DFT-r2SCAN gives the (100) surface of HfNb₂N in P4/nmm (9.7 Å film) an E_vac − EF of 3.5 eV.
DFT-PBEsol gives a (10-10) film of Zr6CuAs2 (about 13 Å thick (on the ordered crystal's own axes), with Nb for the outermost Zr) an E_vac − EF of 3.9 eV.
rev-vdW-DF2 predicts that the (100) surface of Pt₄Pd₄Bi in I4/mmm (8.5 Å film) has an E_vac − EF of 4.9 eV.
DFT-PBEsol predicts that the (100) surface of ZrTiSn in I4/mmm (7.9 Å film) has an E_vac − EF of 4.1 eV.
DFT-r2SCAN predicts that the (11-20) surface of PtCuAl3 in P3m1 (4.2 Å film) has an E_vac − EF of 4.8 eV.
DFT-PBEsol gives the (0001) surface of Zn6InGa8 in R-3 (9.4 Å film) an E_vac − EF of 4.1 eV.
r2SCAN+rVV10 gives the (001) surface of Mg₂PdAu₈ in C2/m (6.2 Å film) an E_vac − EF of 4.9 eV.
DFT-HSE06 predicts that the (010) surface of Sc₆Zn₅Sn in Cmmm (7.1 Å film) has an E_vac − EF of 3.9 eV.
DFT-PBEsol predicts that the (001) surface of MgRh₂Si in Cmcm (7.0 Å film) has an E_vac − EF of 4.2 eV.
DFT (LDA) predicts that the (001) surface of Zr3Al2O in P4132 (3.7 Å film) has an E_vac − EF of 3.7 eV.
BEEF-vdW gives the (10-10) surface of Ti3Co2Cu in P-3m1 (14.5 Å film) (remark: doubtful) an E_vac − EF of 4.0 eV.
r2SCAN+D3(BJ)-ATM+SOC gives the (101̄0) surface of La₆GaSb₂ in P6̄2m (14.7 Å film) an E_vac − EF of 2.9 eV.
DFT-PBEsol predicts that the (101) surface of La4YSn3 in I4/mcm (11.1 Å film) has an E_vac − EF of 3.1 eV.
WC gives a (10-11) film of Mg2LaAs2 (about 10 Å thick (on the ordered crystal's own axes)) an E_vac − EF of 4.3 eV.
r2SCAN+D3(BJ) gives the (001) surface of TaPt2 in Pnma (17.0 Å film) an E_vac − EF of 4.2 eV.
DFT-r2SCAN predicts that the (101) surface of Zr₄GeSi in P4/mcc (6.2 Å film) has an E_vac − EF of 3.2 eV.
DFT (LDA) predicts that a sheet of Nb2Mo2S3Se5 in Cm (2 layers) (remark: doubtful) has an E_vac − EF of 5.9 eV.
MS2 predicts that the (100) surface of CoGa₃ in P4₂/mnm (15.5 Å film) has an E_vac − EF of 4.5 eV.
optB88-vdW gives a (101) film of Sr2Ag (about 10 Å thick, with Ba for the outermost Sr) an E_vac − EF of 2.6 eV.
HISS gives the (110) surface of Nb₃SiN in Cmcm (12.5 Å film) an E_vac − EF of 3.7 eV.
DFT-PBEsol predicts that the (100) surface of Au₃In₄Sn₂ in I4̄m2 (9.3 Å film) has an E_vac − EF of 4.4 eV.
SG4 predicts that the (100) surface of BaPd₂Ag₄ in I4/mmm (3.5 Å film) has an E_vac − EF of 4.4 eV.
DFT-HSE06 predicts that a (010)-oriented film of Ru₂CuAl₃ (about 12 Å thick ({110} on the underlying cubic axes), with Ir for the outermost Ru) has an E_vac − EF of 4.7 eV.
DFT (LDA) predicts that the (101̄0) surface of Ni₂AgIn in P3̄m1 (10.2 Å film) has an E_vac − EF of 4.5 eV.